According to transition-state theory on r²SCAN+rVV10, isopropoxodimethylaluminium adsorbed on a full inhibitor layer of acetylacetone (enol) (bound by Hacac → C5H7O2* + ½ H2; 2.5 per nm²) on clean ruthenium (0001) surface (1.57 nm² cell) (remark: not checked against measurements; with estimated vibrations) has an E_a(molecular desorption, 250 °C) in the Arrhenius rate law of 1.55 eV, a log10 of the frequency factor for molecular desorption in s⁻¹ at 250 °C of 19.6, a log10 of the molecular desorption rate constant in s⁻¹ at 150 °C of 1.1, a log10 of the molecular desorption rate constant in s⁻¹ at 250 °C of 4.7 and a log10 of the molecular desorption rate constant in s⁻¹ at 350 °C of 7.0.
According to HSE, the hydrogen-copper pair (H_{i}–Cu_{Zn}) in zincite (ZnO) (charge +1, spin 1/2, about Cs symmetry, nucleus: Zn with 4 O at 1.96 to 1.98 Å, 3.37 Å from the atom with the most spin, mean of 2 alike) has an eQV_zz/h (⁶⁷Zn) of 5.75 MHz, an asymmetry parameter of the electric-field-gradient (EFG) tensor of 0.38, a site spin magnetisation (Voronoi-cell integration) of 0.000 electrons and a d-orbital spin population in the atom's PAW sphere of 0.001 electrons.
According to r²SCAN+rVV10, H2O adsorbed on aminated monoclinic HfO2 (001) with surface densities of 3.8 bridging NH2 and 3.8 bridging OH per nm² (coverage 0.95 per nm², intact) (remark: not checked against measurements; the surface is metastable, as it has a lower form; at best metastable, as a reacted form is lower in r2SCAN+rVV10) has an adsorption energy, defined as E(adsorbate/surface) − E(surface) − E(free adsorbate) of -0.89 eV.
At the ωB97M-V//ωB97X-D3(BJ) level, the gas-phase ion-pair formation e⁻ + FeCpH → FeH⁺ + Cp⁻ + e⁻ (remark: not checked against measurements) shows a thermodynamic energy threshold E_thr at 0 K of 9.39 eV.